DFT results

HSE06 on r²SCAN geometries gives a Zn atom (bonded to 4 O; 2.59 Å from the defect) at two interstitial H from a split H2 (charge 0; as one H on metal and a hydroxyl; the metals nearest to either H are Zn at 1.7 Å, Zn at 1.7 Å, Zn at 2.3 Å, Zn at 2.4 Å and Zn at 2.6 Å) in a-In-Zn-O (cation ratio In:Zn = 1:5) (remark: such values missed their lab check; a learned potential made the glass) a ⁶⁷Zn C_Q of 24.1 MHz.
LAK on r²SCAN geometries gives a Zn atom (bonded to 3 O; to 4 O without the defect; 2.96 Å from the defect) at interstitial H (charge -1; as a hydroxyl; nearest metals Ga at 2.4 Å, Zn at 2.5 Å, Zn at 2.5 Å, Zn at 2.7 Å and Zn at 2.7 Å) in amorphous Ga-Zn oxide (Ga:Zn = 1:2) (remark: such values missed their lab check; a learned potential made the glass; metals trap two of the electrons, and in HSE06 such forms are almost never as stable as charge +1; includes a lasting rearrangement of the glass) a ⁶⁷Zn C_Q of 60.1 MHz.
DFT (r2SCAN) predicts that a Zn atom (bonded to 5 O; 2.69 Å from the defect) at an O vacancy (charge 0; the missing O was bonded to 2 Ga and 1 Zn; nearest metals Ga at 1.2 Å, Ga at 1.7 Å, Zn at 2.7 Å, Ga at 3.1 Å and Zn at 3.3 Å) in a-Ga-Zn-O (cation ratio Ga:Zn = 1:1) (remark: such values missed their lab check; a learned potential made the glass) has a ⁶⁷Zn C_Q of -29.6 MHz and an electric field gradient asymmetry parameter of 0.75.
LAK on r²SCAN geometries predicts that a Zn atom (bonded to 4 O at 1.93 to 2.08 Å) in amorphous Ga-Zn oxide (Ga:Zn = 1:5) (defect-free, quenched sample 7) (remark: such values missed their lab check; a learned potential made the glass) has a ⁶⁷Zn C_Q of 29.1 MHz.
DFT (r2SCAN) predicts that a Zn atom (bonded to 5 O; 3.82 Å from the defect) at interstitial H (charge -1; as a hydroxyl; nearest metals In at 2.4 Å, In at 2.5 Å, In at 2.6 Å, Zn at 2.6 Å and In at 2.9 Å) in a-In-Zn-O (cation ratio In:Zn = 2:1) (remark: such values missed their lab check; a learned potential made the glass; the structure isn't a minimum in HSE06; it may ionize in a larger cell; metals trap two of the electrons, and in HSE06 such forms are almost never as stable as charge +1; includes a lasting rearrangement of the glass) has a ⁶⁷Zn C_Q of 27.2 MHz and an electric field gradient asymmetry parameter of 0.34.
LAK on r²SCAN geometries predicts that a Zn atom (bonded to 4 O at 1.88 to 2.09 Å) in non-crystalline In–Ga–Zn oxide with [In]:[Ga]:[Zn] = 2:1:3 (melt-quench model no. 4, without defects) (remark: such values missed their lab check; a learned potential made the glass) has a ⁶⁷Zn C_Q of -22.9 MHz.
DFT (r2SCAN) predicts that a Zn atom (bonded to 5 O; 3.51 Å from the defect) at an O vacancy (charge +2; the missing O was bonded to 1 Ga and 2 Zn; nearest metals Zn at 2.3 Å, Zn at 2.4 Å, Ga at 2.5 Å, Zn at 2.9 Å and Ga at 3.0 Å) in amorphous In-Ga-Zn oxide (In:Ga:Zn = 1:3:6) (remark: such values missed their lab check; a learned potential made the glass) has a ⁶⁷Zn C_Q of -23.6 MHz and an electric field gradient asymmetry parameter of 0.75.
r²SCAN with semicore states gives a Zn atom (bonded to 4 O at 1.95 to 2.02 Å) in a-In-Zn-O (cation ratio In:Zn = 1:3) (melt-quench model no. 6, without defects) (remark: such values missed their lab check; a learned potential made the glass) a ⁶⁷Zn C_Q of 15.2 MHz.
LAK on r²SCAN geometries predicts that a Zn atom (bonded to 4 O at 1.94 to 2.08 Å) in amorphous In-Zn oxide (In:Zn = 1:2) (defect-free, quenched sample 5) (remark: such values missed their lab check; a learned potential made the glass) has a ⁶⁷Zn C_Q of 21.4 MHz.
LAK on r²SCAN geometries gives a Zn atom (neighbours O at 1.96, 1.96 and 1.97 Å; H at 1.62 Å; nearest metal Ga at 2.91 Å; 1.62 Å from the defect) at an O vacancy holding two H (charge 0; as two H on metals; the missing O was bonded to 1 In and 2 Zn; nearest metals Zn at 2.0 Å, In at 2.0 Å, Zn at 2.3 Å, In at 3.2 Å and Ga at 3.5 Å) in non-crystalline In–Ga–Zn oxide with [In]:[Ga]:[Zn] = 3:1:2 (remark: such values missed their lab check; a learned potential made the glass) a ⁶⁷Zn C_Q of 24.7 MHz and an electric field gradient asymmetry parameter of 0.61.
DFT (r2SCAN) predicts that a Zn atom (neighbours O at 1.85, 1.86 and 1.92 Å; nearest metal Ga at 3.00 Å; 3.15 Å from the defect) at interstitial H (charge +1; as a hydroxyl; nearest metals Ga at 2.5 Å, In at 2.7 Å, In at 3.0 Å, Zn at 3.0 Å and Ga at 3.1 Å) in non-crystalline In–Ga–Zn oxide with [In]:[Ga]:[Zn] = 1:2:1 (remark: such values missed their lab check; a learned potential made the glass) has a ⁶⁷Zn C_Q of 54.0 MHz and an electric field gradient asymmetry parameter of 0.37.